Calculated properties

compound  system  functional  remark  result
Σ57 (445)[1-10] symmetric tilt grain boundary in fcc Ir  -  DFT (PBEsol)  the same calculation in r2SCAN missed its lab check  grain boundary energy 1.517 J m-2
Σ39 (752)[-111] symmetric tilt grain boundary in fcc Cu  -  DFT (PBEsol)  the same calculation in r2SCAN missed its lab check  grain boundary energy 1.006 J m-2
(774)[1-10] symmetric tilt CSL boundary (Σ = 57) in BCC Mo  -  DFT (PBEsol)  the same calculation in r2SCAN missed its lab check  grain boundary energy 2.136 J m-2
Σ37 (610)[001] symmetric tilt grain boundary in fcc Al  -  RPBE  the same calculation in r2SCAN missed its lab check  grain boundary energy 0.498 J m-2
Σ59 (553)[1-10] symmetric tilt grain boundary in CsCl-type IrAl  -  DFT (PBEsol)  not checked against measurements  grain boundary energy 1.402 J m-2
(22-45)[1-100] symmetric tilt grain boundary in hcp Zr  -  DFT (PBEsol)  the same calculation in r2SCAN missed its lab check; may depend on the cell's size; the boundary is a wide layer  grain boundary energy 0.606 J m-2
Σ37 (610)[001] symmetric tilt grain boundary in rock-salt TiN  -  DFT (r2SCAN)  not checked against measurements  grain boundary energy 2.129 J m-2; excess volume per area, ΔV/A 1.06 Å
(031)-twin boundary in the C54 form of TiSi<sub>2</sub>  a shortest, c longest  RPBE  not checked against measurements  grain boundary energy 0.669 J m-2
Σ29 (520)[001] symmetric tilt grain boundary in CsCl-type NiAl  -  DFT (r2SCAN)  not checked against measurements  grain boundary energy 1.342 J m-2; excess volume per area, ΔV/A 0.38 Å
Σ13 (510)[001] symmetric tilt grain boundary in diamond-cubic Si  -  hybrid DFT (HSE06)  not checked against measurements; a lower structure may exist  grain boundary energy 0.701 J m-2
asymmetric (-1 0 2)/(0 2 -1) interface between MnP-type NiSi grains misoriented by 113°  -  RPBE  not checked against measurements  grain boundary energy 1.06 J m-2
Σ27 (115)[1-10] symmetric tilt grain boundary in rock-salt MgO  -  DFT (r2SCAN)  not checked against measurements  grain boundary energy 2.255 J m-2; GB excess volume per unit area 1.39 Å
Σ51 (551)[1-10] symmetric tilt coincidence site lattice boundary in fcc Rh  -  RPBE  the same calculation in r2SCAN missed its lab check  grain boundary energy 1.187 J m-2
the asymmetric 61.9° grain boundary (1 -5 5)/(-7 -1 1) (Σ17) in bcc W  -  DFT (r2SCAN)  not checked against measurements; a lower structure may exist  grain boundary energy 2.61 J m-2
Σ21 (4-21)[11-2] symmetric tilt grain boundary in bcc Nb  -  RPBE  the same calculation in r2SCAN missed its lab check  grain boundary energy 1.157 J m-2
the (30-31)[1-210] symmetric tilt grain boundary in hcp Ru  -  DFT (PBEsol)  the same calculation in r2SCAN missed its lab check; a lower structure may exist; may depend on the cell's size  grain boundary energy 1.833 J m-2
(30-35) twin in WC-type TaN  -  DFT (PBEsol)  not checked against measurements; a lower structure may exist  grain boundary energy 2.240 J m-2
[1-10](115) symmetric tilt grain boundary in C11b-type MoSi<sub>2</sub>  -  DFT (PBEsol)  not checked against measurements  grain boundary energy 2.052 J m-2
the Σ3 (441)/(225)[1-10] asymmetric tilt grain boundary in fcc Ag  -  DFT (r2SCAN)  this method missed its lab check  grain boundary energy 0.212 J m-2; excess volume per area, ΔV/A 0.13 Å
Σ17(223) symmetric tilt grain boundary with rotation axis [1-10] in bcc tantalum  -  DFT (PBEsol)  the same calculation in r2SCAN missed its lab check; may depend on the cell's size  grain boundary energy 1.200 J m-2
the asymmetric 52.2° grain boundary (3 -4 0)/(2 -11 10) (Σ75) in fluorite CoSi2  -  RPBE  not checked against measurements  grain boundary energy 1.13 J m-2
(001)-oriented twin boundary within monoclinic HfO<sub>2</sub>  -  DFT (PBEsol)  not checked against measurements; may depend on the cell's size  grain boundary energy 0.518 J m-2
Σ13 (510)[001] symmetric tilt grain boundary in CsCl-type RhAl  -  DFT (r2SCAN)  not checked against measurements  grain boundary energy 1.351 J m-2; excess volume per area, ΔV/A 0.41 Å
the (203)[010] symmetric tilt grain boundary in C11b WSi2  -  DFT (PBEsol)  not checked against measurements; a lower structure may exist  grain boundary energy 2.137 J m-2